Calculated properties

Crystal; System; Theory; Remark; Result
CH3CCH2 adsorbed on Al-terminated RuAl(100); -; rev-vdW-DF2; this method missed its lab check; E_f (vs. CH4(g), H2(g)) 2.63 eV
unimolecular decomposition of C2F(g) to CF(g) and C(g); parent molecule: fluoroethynyl radical; ωB97M-V//ωB97X-D3(BJ); not checked against measurements; bond dissociation energy at 0 K 5.26 eV
an extra Hf atom in amorphous WN; relaxed from the largest voids, mean over sites; RPBE on r2SCAN geometries; "the same calculation in r2SCAN missed its lab check; a learned potential made the glass; other atoms move most in some hops; the glass settled further at some sites; some hops don't start from their lowest state; single hops understate the barrier to diffusion"; "min Em (single hop) 1.46 eV; E_sol(TS) of the lowest-barrier hop, ref. bulk Hf -0.23 eV"
unimolecular decomposition of CoF(CO)3(g) to Co(CO)3(g) and F(g); -; ωB97M-V//ωB97X-D3(BJ); "not checked against measurements; a ground state's spin is unsure"; bond dissociation energy at 0 K 4.34 eV
gas-phase dissociative ionization e⁻ + AlMe2(SiH3) → AlMe2⁺ + SiH3 + 2 e⁻; -; ωB97M-V//ωB97X-D3(BJ); not checked against measurements; 0 K thermochemical threshold energy 9.08 eV
gas-phase oxidative addition Ru(tmm)(CO)2 + CH3CH2I → Ru(C2H5)(tmm)I(CO)2; tmm: trimethylenemethane; PW6B95-D3(BJ)//ωB97X-D3(BJ); "the same calculation in ωB97M-V missed its lab check on activation energies; backside and radical paths weren't searched"; enthalpy of the singlet transition state relative to the separated reactants at 298 K 51.5 kJ/mol
amorphous InGaZnO4 (cooled at 3 K/ps); "O atom (bonded to 3 In and 1 Zn; 3.77 Å from the defect) at an O vacancy holding one H (charge +1; as H on metal; the missing O was bonded to 2 Ga and 1 Zn; nearest metals Ga at 1.8 Å, Ga at 2.0 Å, Zn at 2.7 Å, Zn at 2.9 Å and Zn at 3.2 Å)"; LAK on r2SCAN geometries; "such values missed their lab check; a learned potential made the glass; the sign means little, as η is near 1"; ¹⁷O C_Q 2.10 MHz
AlMe2Cl adsorbed on W(110), with half a layer of O in threefold hollows (2×1); coverage 0.88 per nm², reacted: split into AlCH3Cl (on O) and CH3 (on W), 1 Al-C bond opened; r2SCAN+rVV10; "not checked against measurements; counts from the monomer, though the vapour can be largely dimers; other products may be lower"; adsorption energy of the reacted state relative to the gas-phase molecule (negative if exothermic) -2.40 eV
the gas-phase dissociative electron attachment e⁻ + MnMe(CO)4 → MnMe(CO)3⁻ + CO; -; ωB97M-V//ωB97X-D3(BJ); "not checked against measurements; the double hybrid and the other functionals disagree"; 0 K thermochemical threshold energy -0.27 eV
amorphous SiO2 with 4.1 OH per nm²; "reaction O-H* + HfCl4 → O-HfCl3* + HCl at a full inhibitor layer of trimethoxy(propyl)silane (bound by Si(nPr)(OMe)3 + H* → SiC5H13O2* + CH4O; 2.8 per nm²), less one molecule per cell,, 1.45 nm² cell"; r2SCAN+rVV10; "not checked against measurements; an unconfirmed saddle; one patch of a glass that a learned potential made; the slab has a lower form"; "apparent activation energy relative to the separated reactants -0.81 eV; Ea from the adsorbed state 0.46 eV; ETS(inhibited) − ETS(uninhibited), each at its best site -0.08 eV"
surface reaction CHCHCHCCH_ads → CHCHCH_ads + CHC_ads on NiSi2(111), Si termination; -; optB88-vdW//rev-vdW-DF2; not checked against measurements; ΔE_rxn (species adsorbed separately) 0.71 eV
(211) twin boundary of C11b WSi2 with an interstitial O atom; one solute atom per 0.85 nm²; DFT-PBEsol; not checked against measurements; Rice-Wang strengthening energy per solute atom (positive = strengthening, negative = embrittling), solute in its most stable site on either fracture surface -3.27 eV